Calculated properties

| Crystal | Space group | Functional | Cell volume per atom [Å3/atom] |
|---|---|---|---|
| Na<sub>4</sub>SeS | P4/mmm | r2SCAN+rVV10 | 24.1 |